First-principles data

Compound; Theory; Remark; Result
HfRu/InGaP2(001) contact; DFT (r2SCAN); -; interface energy 0.70 J/m²
rhombohedral Sb2Te2Se(0001) covered by cubic FeRh(111); r2SCAN+rVV10; -; "shortest distance across 2.69 Å; interface dipole 0.52 eV"
orthorhombic LaScO3(001)/orthorhombic NiFe2O4(100) [spinel (110)] interface; r2SCAN+rVV10 with HSE06 band edges; -; "valence offset (film less substrate) -1.18 eV; conduction offset (film less substrate) 2.14 eV"
hexagonal WN(0001)/trigonal MgO2H2(0001) contact; r2SCAN+rVV10 with HSE06 band edges; this method failed a lab check: a barrier's change between two metals on one substrate; "electron barrier 5.58 eV; hole barrier 0.97 eV"